DFT results

compound	case	method	remark	isotropic ¹⁷⁷Hf hyperfine coupling a [MHz]	axial ¹⁷⁷Hf hyperfine coupling b (A∥ = a + 2b) [MHz]
monoclinic hafnium oxide	pair made of a carbon atom occupying an oxygen lattice site and a scandium atom occupying a hafnium lattice site, charge +1, spin 1, on the O site with 3 Hf at a mean 2.08 Å, about C1 symmetry, nucleus: Hf with 7 O at 2.03 to 2.32 Å, 3.16 Å from the atom with the most spin	HSE06	the ground state is unsure; the isotropic part lacks core polarization	17.0	1.18